- TiHf6Sb2 (P-62m): DFT (r2SCAN) states at the Fermi level 0.34 per eV per atom
- InMgAg2Se4 (I-4): r2SCAN+rVV10 permittivity at 633 nm (ε1) 4.4, permittivity at 633 nm (ε2) 0.70
- Pt9Cr2Mo (P4/mmm): DFT (r2SCAN) states at the Fermi level per eV per atom of its element (Mo 4d) 1.16, states at the Fermi level per eV per atom of its element (Cr 3d) 1.41, states at the Fermi level per eV per atom of its element (Pt 5d) 0.87
- RuCa2P4 (P2_1/c): hybrid DFT (HSE06) theoretical least direct gap 1.09 eV, theoretical band gap with spin-orbit coupling 0.78 eV